{"compound": "Zn3Al2Ge3N8", "space_group": "Cmm2", "system": "at a pressure of 5 GPa", "method": "SevenNet-0 (machine-learned potential)", "volume per atom [Å³/atom]": 11.4}
{"compound": "Ba2SnPbO6", "space_group": "Fm-3m", "system": "+2% biaxial strain parallel to (001)", "method": "HSE06 hybrid DFT", "calculated bandgap energy [eV]": 0.00}